Relaxed structures from a DFT study of Si3Ge (P-4m2) with Te on 0.521% of the Si sites (1.9×10²⁰ cm⁻³); ordered alloy, periodic array of neutral dopants, site beside 2 Si and 2 Ge, at the undoped r2SCAN lattice

They can include metastable forms, forms that only their symmetry keeps from distorting, and reference structures, such as a clean host or a free molecule. Many lattices were held, and may come from another functional.

A doped cell (64 Ge, 191 Si and 1 Te atoms), relaxed in r2SCAN on the undoped crystal's lattice:
256
Lattice="0 15.5421 10.9852 15.5421 0 -10.9852 0 15.5421 -10.9852" pbc="T T T"
Si 15.527 13.581 -20.565
Si 13.581 15.527 -17.883
Ge 15.537 11.649 -16.476
Ge 11.643 15.54 -16.472
Ge 15.492 15.53 -16.437
Ge 15.492 19.44 -16.437
Si 15.54 5.829 -15.077
Si 11.655 9.713 -15.073
Si 15.539 9.707 -15.071
Si 7.775 13.593 -15.08
Si 11.654 13.595 -15.071
Si 15.534 13.576 -15.051
Si 7.774 17.485 -15.079
Si 11.653 17.485 -15.072
Si 11.654 21.375 -15.071
Si 15.534 21.393 -15.051
Si 15.539 25.262 -15.071
Si 9.714 9.714 -13.732
Si 13.596 9.716 -13.731
Si 9.712 13.596 -13.732
Si 13.587 13.593 -13.72
Si 9.71 17.485 -13.729
Si 13.59 17.485 -13.724
Si 13.587 21.377 -13.72
Si 13.595 7.774 -12.392
Si 9.715 11.655 -12.39
Si 13.593 11.653 -12.383
Si 5.851 15.534 -12.412
Si 9.72 15.539 -12.392
Si 13.599 15.54 -12.386
Si 9.72 19.431 -12.392
Si 13.599 19.43 -12.386
Si 13.593 23.317 -12.383
Ge 15.53 3.936 -11.026
Ge 7.775 7.773 -10.981
Ge 11.655 7.776 -10.986
Ge 15.54 7.784 -10.991
Ge 7.773 11.652 -10.986
Ge 11.653 11.655 -10.981
Ge 15.539 11.66 -10.985
Ge 3.898 15.492 -11.026
Ge 7.779 15.537 -10.987
Ge 11.658 15.542 -10.982
Ge 15.54 15.542 -10.982
Ge 7.779 19.433 -10.987
Ge 11.658 19.427 -10.982
Ge 15.54 19.427 -10.982
Ge 11.653 23.315 -10.981
Ge 15.539 23.31 -10.985
Ge 15.54 27.185 -10.991
Si 15.293 1.943 -9.749
Si 4.135 17.485 -9.749
Si 7.769 5.829 -9.581
Si 11.648 5.833 -9.584
Si 15.527 5.846 -9.58
Si 3.887 9.707 -9.579
Si 7.773 9.714 -9.579
Si 11.655 9.714 -9.579
Si 3.901 13.581 -9.58
Si 7.78 13.595 -9.584
Si 11.659 13.599 -9.581
Si 7.806 17.485 -9.592
Si 11.669 17.485 -9.58
Si 3.901 21.388 -9.58
Si 7.78 21.375 -9.584
Si 11.659 21.371 -9.581
Si 7.773 25.256 -9.579
Si 11.655 25.256 -9.579
Si 11.648 29.137 -9.584
Si 1.943 13.533 -8.265
Si 13.533 1.943 -8.213
Si 5.828 5.828 -8.239
Si 9.71 5.83 -8.238
Si 13.586 5.841 -8.239
Si 5.83 9.71 -8.239
Si 9.714 9.714 -8.239
Si 13.598 9.718 -8.239
Si 5.841 13.586 -8.239
Si 9.718 13.598 -8.238
Si 13.6 13.6 -8.239
Te 1.943 17.485 -8.239
Si 5.895 17.485 -8.213
Si 9.735 17.485 -8.236
Si 13.607 17.485 -8.238
Si 5.841 21.383 -8.239
Si 9.718 21.372 -8.238
Si 13.6 21.37 -8.239
Si 9.714 25.256 -8.239
Si 13.598 25.252 -8.239
Si 13.586 29.129 -8.239
Si 9.707 3.887 -6.899
Si 13.581 3.901 -6.898
Si 5.829 7.769 -6.897
Si 9.714 7.773 -6.899
Si 13.595 7.78 -6.894
Si 1.943 11.622 -6.886
Si 5.833 11.648 -6.894
Si 9.714 11.655 -6.899
Si 13.599 11.659 -6.897
Si 5.846 15.527 -6.898
Si 9.721 15.541 -6.899
Si 13.6 15.542 -6.898
Si 5.846 19.443 -6.898
Si 9.721 19.429 -6.899
Si 13.6 19.428 -6.898
Si 5.833 23.322 -6.894
Si 9.714 23.315 -6.899
Si 13.599 23.311 -6.897
Si 9.714 27.197 -6.899
Si 13.595 27.19 -6.894
Si 1.943 15.293 -6.729
Si 1.943 19.677 -6.729
Ge 3.885 3.888 -5.496
Ge 7.768 3.889 -5.493
Ge 11.643 3.887 -5.486
Ge 3.885 7.77 -5.496
Ge 7.773 7.775 -5.497
Ge 11.652 7.773 -5.492
Ge 15.537 7.779 -5.491
Ge 3.891 11.649 -5.491
Ge 7.776 11.655 -5.492
Ge 11.655 11.653 -5.497
Ge 3.936 15.53 -5.451
Ge 7.784 15.54 -5.486
Ge 11.66 15.539 -5.493
Ge 3.936 19.44 -5.451
Ge 7.784 19.43 -5.486
Ge 11.66 19.431 -5.493
Ge 3.891 23.321 -5.491
Ge 7.776 23.315 -5.492
Ge 11.655 23.317 -5.497
Ge 7.773 27.195 -5.497
Ge 11.652 27.197 -5.492
Si 3.89 1.943 -4.097
Si 3.888 5.829 -4.092
Si 7.775 5.834 -4.095
Si 3.888 9.707 -4.085
Si 7.773 9.713 -4.088
Si 11.655 9.715 -4.088
Si 3.894 13.576 -4.066
Si 7.774 13.595 -4.086
Si 11.653 13.593 -4.095
Si 15.54 13.599 -4.092
Si 0 17.485 -4.066
Si 3.886 17.485 -4.066
Si 7.775 17.485 -4.087
Si 11.653 17.485 -4.094
Si 15.538 17.485 -4.097
Si 3.894 21.393 -4.066
Si 7.774 21.375 -4.086
Si 11.653 21.377 -4.095
Si 3.888 25.262 -4.085
Si 7.773 25.257 -4.088
Si 3.888 29.141 -4.092
Si 5.83 1.943 -2.755
Si 1.943 5.838 -2.754
Si 5.835 5.84 -2.758
Si 13.593 13.587 -2.758
Si 13.597 17.485 -2.755
Si 13.593 21.382 -2.758
Si 5.835 29.129 -2.758
Si 9.712 5.832 -2.747
Si 1.943 9.717 -2.749
Si 5.832 9.716 -2.745
Si 9.714 9.714 -2.746
Si 13.596 9.712 -2.745
Si 1.943 13.597 -2.738
Si 5.84 13.593 -2.734
Si 9.716 13.596 -2.747
Si 1.943 17.485 -2.729
Si 5.838 17.485 -2.739
Si 9.717 17.485 -2.743
Si 1.943 21.373 -2.738
Si 5.84 21.377 -2.734
Si 9.716 21.374 -2.747
Si 1.943 25.252 -2.749
Si 5.832 25.254 -2.745
Si 1.943 3.886 -1.426
Si 5.851 3.894 -1.426
Si 1.943 7.775 -1.406
Si 5.833 7.774 -1.407
Si 9.715 7.773 -1.404
Si 1.943 11.653 -1.398
Si 5.834 11.653 -1.398
Si 9.713 11.655 -1.404
Si 13.595 11.653 -1.407
Si 1.943 15.538 -1.396
Si 5.829 15.54 -1.401
Si 9.707 15.539 -1.407
Si 13.576 15.534 -1.426
Si 1.943 19.432 -1.396
Si 5.829 19.43 -1.401
Si 9.707 19.431 -1.407
Si 13.576 19.436 -1.426
Si 1.943 23.317 -1.398
Si 5.834 23.317 -1.398
Si 9.713 23.315 -1.404
Si 1.943 27.195 -1.406
Si 5.833 27.196 -1.407
Ge 3.898 3.936 -0.041
Ge 3.887 7.784 -0.006
Ge 7.773 7.776 -0.001
Ge 3.889 11.66 0
Ge 7.775 11.655 0.004
Ge 11.655 11.652 -0.001
Ge 3.888 15.542 0.003
Ge 7.77 15.542 0.003
Ge 11.649 15.537 -0.002
Ge 15.53 15.492 -0.041
Ge 3.888 19.427 0.003
Ge 7.77 19.427 0.003
Ge 11.649 19.433 -0.002
Ge 3.889 23.31 0
Ge 3.887 27.185 -0.006
Si -0.001 9.721 1.406
Si 3.887 9.721 1.406
Si 0 13.6 1.406
Si 3.886 13.6 1.406
Si 7.769 13.599 1.404
Si 0.003 17.485 1.405
Si 3.882 17.485 1.405
Si 7.759 17.485 1.405
Si 11.622 17.485 1.394
Si 0 21.369 1.406
Si 3.886 21.369 1.406
Si -0.001 25.249 1.406
Si 1.943 5.895 2.72
Si 1.943 9.735 2.743
Si 5.83 9.718 2.746
Si 1.943 13.607 2.746
Si 5.828 13.6 2.746
Si 9.71 13.598 2.747
Si 1.943 17.485 2.746
Si 5.821 17.485 2.747
Si 9.693 17.485 2.749
Si 1.943 21.363 2.746
Si 1.943 25.235 2.743
Si 1.943 7.806 4.099
Si 1.943 11.669 4.087
Si 5.829 11.659 4.088
Si 1.943 15.546 4.088
Si 5.827 15.542 4.087
Si 9.707 15.541 4.086
Si 1.943 19.424 4.088
Si 5.827 19.428 4.087
Si 1.943 23.301 4.087
Ge 0 11.658 5.49
Ge 3.885 11.658 5.49
Ge 0 15.54 5.489
Ge 3.885 15.54 5.489
Ge 7.768 15.539 5.492
Ge 0 19.43 5.489
Ge 0 23.312 5.49
Si 1.943 13.59 8.231
Si 1.943 17.485 8.222
Si 1.943 15.542 9.559

A doped cell (64 Ge, 191 Si and 1 Te atoms, net moment 0.2 μB), relaxed in r2SCAN on the undoped crystal's lattice:
256
Lattice="0 15.5421 10.9852 15.5421 0 -10.9852 0 15.5421 -10.9852" pbc="T T T"
Si 13.582 15.501 -17.84
Ge 11.634 15.53 -16.451
Ge 11.634 19.44 -16.451
Si 11.656 9.714 -15.073
Si 7.772 13.597 -15.075
Si 11.649 13.583 -15.056
Si 7.771 17.485 -15.075
Si 11.656 17.485 -15.066
Si 11.649 21.386 -15.056
Si 9.713 9.714 -13.732
Si 13.6 9.715 -13.733
Si 9.706 13.595 -13.723
Si 13.598 13.599 -13.727
Si 9.711 17.485 -13.729
Si 13.598 17.485 -13.725
Si 13.598 21.371 -13.727
Si 13.595 7.774 -12.39
Si 9.712 11.653 -12.385
Si 13.598 11.656 -12.389
Si 5.839 15.54 -12.395
Si 9.715 15.542 -12.388
Si 13.6 15.541 -12.386
Si 9.715 19.428 -12.388
Si 13.6 19.429 -12.386
Si 13.598 23.314 -12.389
Ge 7.771 7.773 -10.984
Ge 11.653 7.776 -10.987
Ge 7.771 11.655 -10.984
Ge 11.657 11.657 -10.985
Ge 3.901 15.532 -10.984
Ge 7.776 15.54 -10.983
Ge 11.657 15.541 -10.985
Ge 3.901 19.438 -10.984
Ge 7.776 19.429 -10.983
Ge 11.657 19.428 -10.985
Ge 11.657 23.313 -10.985
Si 7.769 5.831 -9.582
Si 11.648 5.836 -9.581
Si 3.888 9.712 -9.58
Si 7.771 9.714 -9.581
Si 11.654 9.716 -9.58
Si 0 13.539 -9.554
Si 3.894 13.591 -9.581
Si 7.773 13.597 -9.582
Si 11.657 13.599 -9.582
Te 0 17.485 -9.578
Si 3.948 17.485 -9.598
Si 7.795 17.485 -9.584
Si 11.662 17.485 -9.583
Si 3.894 21.379 -9.581
Si 7.773 21.373 -9.582
Si 11.657 21.371 -9.582
Si 7.771 25.256 -9.581
Si 11.654 25.254 -9.58
Si 11.648 29.133 -9.581
Si 5.828 5.829 -8.24
Si 9.708 5.831 -8.237
Si 13.587 5.838 -8.237
Si 1.946 9.711 -8.239
Si 5.831 9.714 -8.24
Si 9.712 9.713 -8.24
Si 13.596 9.717 -8.239
Si 1.955 13.589 -8.237
Si 5.834 13.596 -8.237
Si 9.714 13.599 -8.24
Si 13.599 13.599 -8.24
Si 5.863 17.485 -8.231
Si 9.727 17.485 -8.236
Si 13.602 17.485 -8.241
Si 1.955 21.38 -8.237
Si 5.834 21.373 -8.237
Si 9.714 21.371 -8.24
Si 13.599 21.371 -8.24
Si 9.712 25.257 -8.24
Si 13.596 25.253 -8.239
Si 13.587 29.131 -8.237
Si 13.361 1.943 -8.07
Si 2.181 17.485 -8.07
Si 9.711 3.889 -6.896
Si 13.582 3.926 -6.855
Si 5.833 7.773 -6.901
Si 9.712 7.773 -6.896
Si 13.597 7.778 -6.892
Si 1.945 11.649 -6.892
Si 5.83 11.654 -6.896
Si 9.709 11.655 -6.901
Si 13.599 11.657 -6.898
Si 1.96 15.501 -6.855
Si 5.832 15.538 -6.896
Si 9.713 15.54 -6.898
Si 13.598 15.542 -6.901
Si 5.832 19.431 -6.896
Si 9.713 19.429 -6.898
Si 13.598 19.428 -6.901
Si 1.96 19.468 -6.855
Si 5.83 23.315 -6.896
Si 9.709 23.315 -6.901
Si 13.599 23.313 -6.898
Si 9.712 27.197 -6.896
Si 13.597 27.192 -6.892
Ge 7.769 -0.001 -5.491
Ge 7.769 3.886 -5.491
Ge 0 7.772 -5.495
Ge 3.89 7.78 -5.502
Ge 7.771 7.773 -5.493
Ge 11.653 7.773 -5.491
Ge 11.652 11.648 -5.502
Ge 0 11.658 -5.493
Ge 3.889 11.654 -5.491
Ge 7.771 11.655 -5.493
Ge 0 15.542 -5.477
Ge 3.908 15.53 -5.466
Ge 7.773 15.541 -5.491
Ge 11.656 15.54 -5.498
Ge 0 19.427 -5.477
Ge 3.908 19.44 -5.466
Ge 7.773 19.429 -5.491
Ge 11.656 19.43 -5.498
Ge 3.889 23.316 -5.491
Ge 7.771 23.315 -5.493
Ge 11.652 23.322 -5.502
Ge 7.771 27.197 -5.493
Ge 11.653 27.196 -5.491
Si 3.893 1.943 -4.099
Si 0 5.828 -4.094
Si 3.901 5.838 -4.106
Si 7.772 5.83 -4.09
Si 0 9.713 -4.089
Si 3.886 9.714 -4.087
Si 7.771 9.714 -4.088
Si 11.656 9.714 -4.087
Si 0 13.594 -4.081
Si 3.893 13.583 -4.071
Si 7.771 13.597 -4.09
Si 11.641 13.59 -4.106
Si 0 17.485 -4.076
Si 3.886 17.485 -4.081
Si 7.771 17.485 -4.089
Si 11.649 17.485 -4.099
Si 0 21.376 -4.081
Si 3.893 21.386 -4.071
Si 7.771 21.372 -4.09
Si 11.641 21.38 -4.106
Si 0 25.257 -4.089
Si 3.886 25.256 -4.087
Si 7.771 25.256 -4.088
Si 3.901 29.132 -4.106
Si 1.957 5.85 -2.772
Si 13.586 13.578 -2.772
Si 13.598 17.485 -2.767
Si 13.586 21.392 -2.772
Si 5.828 1.943 -2.746
Si 5.832 5.833 -2.748
Si 9.706 5.833 -2.738
Si 1.943 9.715 -2.748
Si 5.829 9.714 -2.746
Si 9.713 9.713 -2.746
Si 13.6 9.712 -2.748
Si 1.944 13.599 -2.741
Si 5.836 13.595 -2.738
Si 9.71 13.595 -2.748
Si 1.945 17.485 -2.739
Si 5.831 17.485 -2.744
Si 9.714 17.485 -2.746
Si 1.944 21.371 -2.741
Si 5.836 21.375 -2.738
Si 9.71 21.375 -2.748
Si 1.943 25.254 -2.748
Si 5.829 25.256 -2.746
Si 5.832 29.137 -2.748
Si 1.998 3.898 -1.452
Si 13.544 15.529 -1.452
Si 13.544 19.441 -1.452
Si 5.839 3.888 -1.409
Si 1.947 7.774 -1.404
Si 5.831 7.773 -1.404
Si 9.712 7.775 -1.4
Si 1.944 11.656 -1.403
Si 5.83 11.653 -1.4
Si 9.711 11.655 -1.404
Si 13.595 11.653 -1.404
Si 1.942 15.541 -1.401
Si 5.827 15.542 -1.403
Si 9.703 15.54 -1.409
Si 1.942 19.429 -1.401
Si 5.827 19.428 -1.403
Si 9.703 19.43 -1.409
Si 1.944 23.314 -1.403
Si 5.83 23.317 -1.4
Si 9.711 23.315 -1.404
Si 1.947 27.196 -1.404
Si 5.831 27.197 -1.404
Ge 0 4.148 -0.19
Ge 0 7.806 -0.006
Ge 3.889 7.776 -0.002
Ge 7.771 7.773 0.002
Ge 0 11.666 -0.003
Ge 3.885 11.657 0
Ge 7.771 11.655 0.002
Ge 11.653 11.651 -0.002
Ge 0 15.543 0.001
Ge 3.885 15.541 0.001
Ge 7.766 15.54 0.002
Ge 11.641 15.532 0.001
Ge 0 19.427 0.001
Ge 3.885 19.428 0.001
Ge 7.766 19.429 0.002
Ge 11.641 19.438 0.001
Ge 0 23.304 -0.003
Ge 3.885 23.313 0
Ge 0 27.164 -0.006
Ge 3.889 27.193 -0.002
Si 0 5.888 1.431
Si 0 9.736 1.412
Si 3.888 9.716 1.405
Si 0 13.602 1.405
Si 3.886 13.599 1.404
Si 7.769 13.597 1.403
Si 0 17.485 1.403
Si 3.88 17.485 1.402
Si 7.747 17.485 1.401
Si 11.594 17.485 1.387
Si 0 21.367 1.405
Si 3.886 21.371 1.404
Si 0 25.234 1.412
Si 1.946 9.717 2.746
Si 5.831 9.713 2.745
Si 1.943 13.599 2.745
Si 5.828 13.599 2.745
Si 9.708 13.596 2.748
Si 1.94 17.485 2.744
Si 5.815 17.485 2.749
Si 1.943 21.371 2.745
Si 9.679 17.485 2.754
Si 1.945 7.778 4.093
Si 1.943 11.657 4.088
Si 5.833 11.655 4.084
Si 1.944 15.542 4.084
Si 5.829 15.54 4.087
Si 9.711 15.538 4.089
Si 1.944 19.428 4.084
Si 5.829 19.429 4.087
Si 1.943 23.313 4.088
Ge 0 7.77 5.493
Ge 3.89 11.648 5.483
Ge 0 11.656 5.491
Ge 0 15.539 5.484
Ge 3.886 15.54 5.487
Ge 0 19.431 5.484
Ge 3.886 19.43 5.487
Si 0 13.6 6.891
Si 0 17.485 6.882
Si 1.957 13.578 8.213
Si 1.944 17.485 8.218
Si 1.998 15.529 9.533
Ge 0 15.28 10.795
